P21/c Hf0.5Zr0.5O2 with 6.25% of the cations replaced by Ga, charge-balanced by O vacancies at 1.56% site concentration, clamped to the polar phase's (111) plane at -2% biaxial strain, in its own lowest orientation, one quasi-random Hf15Zr15Ga2O63 cell / r²SCAN+rVV10 (remark: the monoclinic phase is strongly distorted) / average Bader charge of Ga: 2.00 e / average Bader charge of Hf: 2.72 e / average Bader charge of Zr: 2.69 e / average Bader charge of O: -1.35 e
the aqueous cleavage of the Si-H bond of Si(OSiH3)3-H (a cluster model of silicon's native oxide) by HF2⁻, 3 further explicit waters, etchant at 1 mol/L, associative path / PBE0-D3(BJ)/SMD//B3LYP-D4 (remark: this method missed its lab check; the change with temperature is unreliable) / common logarithm of the transition-state theory (TST) rate per bond per second in 1 molar etchant at 80 °C: -2.8
a-SiO2 with 4.1 F atoms/nm², etch step (*O)SiF3 + COF2(g) → *OCOF + SiF4(g) (COF2 breaking the last Si-O back bond; once the site has reacted with 1 HF), at the Si that starts bonded to F at 1.56, F at 1.57, F at 1.57 and O at 1.61 Å, whose 1.61 Å bond breaks, 1.45 nm² cell / transition-state theory on RPBE//r²SCAN+rVV10 (remark: r2SCAN+rVV10 missed its lab check on barriers; one patch of a glass that a learned potential made; one site of one small amorphous model; the surface is metastable, as it has a lower form) / log10 of the rate of passage through the TS in s⁻¹ per free site from the gas-phase reactant at 1 Torr and 25 °C: -34.8 / log10 of the rate of passage through the TS in s⁻¹ per free site from the gas-phase reactant at 1 Torr and 250 °C: -19.8 / log10 of the rate of passage through the TS in s⁻¹ per free site from the gas-phase reactant at 1 Torr and 600 °C: -11.7
reaction Ir(cod)* → Ir(cyclo[CH2CH2CHCHCH2CHCHCH])* + H* on Al/Ir-terminated IrAl(110), cod: 1,5-cyclooctadiene / rev-vdW-DF2 (remark: this method missed its lab check) / transition-state energy relative to the adsorbed reactant: 1.08 eV
In-Ga-Zn oxide (amorphous, 1:3:6 metal atomic ratio), Zn atom (bonded to 4 O; 2.60 Å from the defect) at an O vacancy holding two H (charge +2; as one H on metal and a hydroxyl; the missing O was bonded to 1 Ga and 3 Zn; nearest metals Ga at 1.7 Å, Zn at 2.0 Å, Zn at 2.1 Å, Zn at 2.4 Å and Ga at 3.3 Å) / LAK on r²SCAN geometries (remark: such values missed their lab check; a learned potential made the glass; includes a lasting rearrangement of the glass) / ⁶⁷Zn quadrupolar coupling constant C_Q: 17.6 MHz
interstitial hydrogen near the interface between amorphous SiO2 and amorphous InGaZnO4 in model 2, 3.1 Å into the amorphous InGaZnO4 from interface 1, bonded to 1 O at charge +1, bonded to 1 Zn at charge -1 / HSE06 (remark: one site in one model; its depth differs with its charge) / total spin magnetization in charge state -1: 0.00 μB / distance from the H atom to its nearest bonded neighbor, Zn, in the -1 charge state: 1.56 Å / partial charge of the hydrogen atom from intrinsic atomic orbitals, charge state -1: -0.40 e
gaseous Br, name: bromine atom / ωB97M-V//ωB97X-D3(BJ) (remark: not checked against measurements) / adiabatic EA: 3.23 eV
gaseous SnMeI3, name: triiodo(methyl)tin / ωB97M-V//ωB97X-D3(BJ) (remark: not checked against measurements) / vertical ionisation energy (VIE): 9.47 eV / IP_ad: 8.96 eV / adiabatic EA: 2.17 eV
initially bare Mo(110), after adsorbing 1.2 Cl per nm², 0.84 nm² cell / r²SCAN+rVV10 / broken backbonds per supercell: 0.0
zinc-blende GeSi, Si-site Fe (Fe(Si)), with the pure elements as reservoirs / HSE06 (remark: a hybrid suits this metal reservoir poorly; not checked against measurements) / defect formation enthalpy with the Fermi energy at midgap: 2.04 eV / preferred defect charge q with the electron chemical potential at mid-gap: -1 e / E_f(q = 0, EF = E_VBM): 2.10 eV / E_f(q = -1, EF = E_VBM): 2.59 eV / E_f(q = -2, EF = E_VBM): 3.39 eV
a-InZnO (In:Zn = 1:1), O atom (of those within 4 Å) whose 1s level changes most at an O vacancy holding one H (charge -1; with two electrons trapped on metals) / LAK ΔSCF on r²SCAN geometries (remark: not checked against measurements; a learned potential made the glass; most sites may ionize in a larger cell; some sites aren't minima in HSE06; most sites are probably less stable than at charge +1) / 1σ of the O 1s CLS (N = 5 sites): 0.69 eV
c-boron nitride, N self-interstitial (N(i)), in its lowest form at each charge / r²SCAN (remark: not checked against measurements) / relaxation volume in charge state 0: 10.8 Å³ / lowest (most negative or least positive) strain derivative of the formation energy among defect orientations, (001) biaxial tension, q = 0: -631 meV/% / upper bound over defect orientations of the formation energy change per unit tensile biaxial strain in the (001) plane, defect charge 0: -151 meV/% / dE_f/dε for uniaxial stress ∥ [110] (ε > 0 in tension, q = 0, min. over orientations): -317 meV/% / strain derivative of the defect formation energy for uniaxial stress along [110] (tensile strain positive), charge state 0, maximum over defect orientations: -76 meV/%